Computed values

GGA-PBEsol predicts that Hf2Ta4NbC7 (#107) has an elastic constant C33 of 712.6 GPa, an elastic constant C44 of 186.0 GPa and a Poisson's ratio (Hill average) of 0.210. N12 predicts that selenium incorporated on the tellurium sublattice (site 3 of 6) in Sc2Ge3Te6 (#8) (1/18 substitution) has a density of states within about 0.4 eV of the Fermi level of 0.240 states/eV per atom. DFT-LDA predicts that TaVSe5 (#31) (remark: doubtful: it includes the strain energy of another functional's geometry) has an energy of mixing from V2Se5 and Ta2Se5 in the Pmmn structure of 4.688 meV/atom. rev-vdW-DF2 predicts that barium incorporated on the strontium sublattice in SrPt3P (#12) (1/6 substitution) has a substitution energy of 0.42 eV. r²SCAN predicts that a neutral palladium vacancy defect in Zr4PdAg (#123) (24 atoms/cell) has a mean outward shift of the defect site's first shell of neighbours of -0.046 Å and a largest shift of a host atom of 0.049 Å. GGA-PBEsol predicts that a (11-20)-oriented surface of LaAuSi (#187) (6.5 Å slab) has a work function of 3.81 eV. r²SCAN gives Mg7AuC12 (#8) (dopants on mutually distant sites) an interaction energy of the pair (negative for attraction) of -0.946 eV. r²SCAN gives a (001)-oriented surface of MgTi4O8 (#216) (4.2 Å slab) a mean distance to the nearest neighbour of 1.890 Å, a distance between the film's outermost nuclei of 2.129 Å and a shortest distance between two atoms of 1.861 Å. HSE predicts that a neutral Cu-on-Zr antisite in Zr4NiCu (P4/mcc) (24-atom cell, from the pure elements) (remark: doubtful: it includes the strain energy of another functional's geometry) has a formation energy of 0.51 eV. r²SCAN gives a neutral Ge vacancy (site 2 of 2) in Ti2Pt2GeSi (R3m) (48-atom cell) (remark: doubtful) a net spin moment of the cell of 0.222 μB and a largest spin moment on one atom of 0.083 μB. SevenNet-0 (machine-learned potential) predicts that NbIr3 (#166) has a longitudinal speed of sound in a polycrystal of 4.604 km/s, a transverse speed of sound in a polycrystal of 1.825 km/s and an elastic Debye temperature of 248.8 K. optPBE-vdW predicts that germanium incorporated on the tungsten sublattice in hP12-tungsten diboride (1/16 substitution) (remark: doubtful: it includes the strain energy of another functional's geometry) has a substitution energy of 4.11 eV. HSEsol predicts that a (11-20)-oriented surface of Ge4S2SeTe (#160) (5.9 Å slab) has a calculated smallest direct gap of 1.450 eV. DFT-LDA predicts that Sn3Ge2Si (#25) has a density of states within about 0.4 eV of the Fermi level of 0.110 states/eV per atom. EAM (force field) predicts that the (101) surface of Ta2W3 (P4/mmm) (12.5 Å film) has a surface energy of 2.77 J/m². HSE gives a (010)-oriented surface of Nb3Mo2Ru (#65) (20.2 Å slab) (remark: doubtful: it includes the strain energy of another functional's geometry) a surface energy of 2.84 J/m².